Computed values

* WNi3Mg2 (P4/mmm, no. 123): r²SCAN+rVV10 mean atomic volume 13.3 Å^3/atom
* W3ZnCd2Al6 (Fmmm, no. 69): LDA D(E) averaged from about 0.4 eV below to about 0.4 eV above E_F 0.181 states/eV per atom